First-principles data

At the GGA-PBEsol level, Ti2MnRu3 (P4/mmm, no. 123) shows a formation energy from the elements of -0.43 eV/atom. According to DFT-LDA, PbHfSe3 (Amm2, no. 38) has a R(589 nm) of 48.03 %, a real part of the complex refractive index at 589 nm of 4.140, a k (589 nm) of 2.333, a real part of the complex refractive index at 193 nm of 1.458 and a k (193 nm) of 1.697. According to GGA-PBEsol, Nb2FeIr (P4/mmm) (on the lattice of Hf2FeIr) has a DOS near E_F (about ±0.2 eV) of 1.058 states/eV per atom, an average v_F of 3.758 10⁵ m/s, a spin polarization ratio near the Fermi energy of 21.30 %, a maximum site-projected spin moment of 2.064 μB and an element-resolved orbital moment for the most magnetic element of 0.060 μB. According to MACE-MPA-0 (machine-learned potential), LaScO2Se (Cmcm, no. 63) (uniaxial strain ε = +3.6% along [100]) has a V/N of 18.6 A^3/atom.